First-principles data

crystal & symmetry & method & remark & result \\
\hline
monoclinic Ba4SiGeS4Se4 & Pm, monoclinic & DFT-LDA & - & hole mass (harmonic mean over directions) 0.764 m_e \\
Th3P4-type Ti3N4 & I-43d, cubic & DFT (r2SCAN) & - & hole mass (harmonic mean over directions) 2.663 m_e \\
monoclinic AlGaSc2N4 & P2/m, monoclinic & DFT (r2SCAN) & - & hole mass (harmonic mean over directions) 0.580 m_e \\
rhombohedral CuBa2O2F & R-3m, rhombohedral & DFT-LDA & doubtful & hole mass (harmonic mean over directions) 5.198 m_e \\
La3LuSe4F4 & Imm2 & rev-vdW-DF2 & doubtful & hole mass (harmonic mean over directions) 0.935 m_e \\
monoclinic Al4GaBP6 & Cm, monoclinic & PBEsol+D3(BJ) & - & hole mass (harmonic mean over directions) 0.371 m_e \\
Zn2In2O5 & R3m & DFT (PBEsol) & - & hole mass (harmonic mean over directions) 1.776 m_e; shear modulus (Hill average) 45.26 GPa; Young's modulus (Hill average) 123.2 GPa; elastic constant C11 224.8 GPa; elastic constant C12 151.9 GPa \\
rhombohedral SnLu2MgO6 & R-3, rhombohedral & r2SCAN+D3(BJ) & doubtful & hole mass (harmonic mean over directions) 1.957 m_e \\
monoclinic Al4NP2As & Cm, monoclinic & N12 & - & hole mass (harmonic mean over directions) 0.472 m_e \\
tetragonal ordered Cd0.25Zn0.75O & P-4m2, tetragonal & DFT (r2SCAN) & - & hole mass (harmonic mean over directions) 0.377 m_e \\
MgTl2SnS4 & I-42m & r2SCAN+rVV10 & - & hole mass (harmonic mean over directions) 0.571 m_e \\
monoclinic Nb2GaInMg4N8 & Pm, monoclinic & mBEEF & - & hole mass (harmonic mean over directions) 1.875 m_e \\